We ran r2SCAN+rVV10 on Pd5Bi2 (C2/m, No. 12) and found that its formation energy from the elements is -0.27 eV/atom.
We ran DFT (r2SCAN) on Be32TeSe31 (P-43m, No. 215) and found that its formation energy from the elements is -0.92 eV/atom.
We ran DFT (r2SCAN) on ZrSi (Fm-3m, No. 225) and found that its formation energy from the elements is -0.75 eV/atom. When ZrSi (orthorhombic) is measured, the formation enthalpy is -35.4 kcal/mol.
When AuHf7O16 (P1, No. 1) is calculated with DFT (r2SCAN), the formation energy from the elements is -3.25 eV/atom.
When TiTa2C2 (C2/c) is calculated with DFT-PBEsol, the formation energy from the elements is -0.71 eV/atom.
We ran DFT (r2SCAN) on YCu2Si2 (I4/mmm, No. 139) and found that its formation energy from the elements is -0.63 eV/atom.
We ran DFT (r2SCAN) on CuV2O6 (P-1) and found that its formation energy from the elements is -2.12 eV/atom.
We ran DFT (r2SCAN) on BaLa2O2 (P-3m1, No. 164) and found that its formation energy from the elements is -2.22 eV/atom.